Calculated properties

Crystal & Space group & Functional & Result \\
\hline
Ge₂MgO₇Sr₂ melilite & - & r²SCAN & no 1.696; refractive index for light polarized along the c axis 1.722 \\
BiC₄N₄RbS₄ & P2₁2₁2 & r²SCAN & second-order elastic constant C11 17.7 GPa; second-order elastic constant C12 10.5 GPa; second-order elastic constant C13 5.7 GPa; second-order elastic constant C22 41.2 GPa; second-order elastic constant C23 0.4 GPa; second-order elastic constant C33 21.9 GPa \\